melt-quenched amorphous As₀.₀₅Se₀.₅₅S₀.₄ | r2SCAN with HSE06's shift (remark: a learned potential made the glass) | refractive index n at λ = 1550 nm: 2.445
melt-quenched amorphous Ge₀.₁Sb₀.₃₅Te₀.₂₂Se₀.₃₃ | r2SCAN with HSE06's shift (remark: a learned potential made the glass) | refractive index n at λ = 1550 nm: 3.900
melt-quenched amorphous Ge₀.₂₅As₀.₀₅Te₀.₂₅S₀.₄₅ | r2SCAN with HSE06's shift (remark: a learned potential made the glass) | refractive index n at λ = 1550 nm: 2.643
melt-quenched amorphous Ge₀.₂₁Sb₀.₁₃Te₀.₂₆Se₀.₄ | r2SCAN with HSE06's shift (remark: a learned potential made the glass) | refractive index n at λ = 1550 nm: 3.162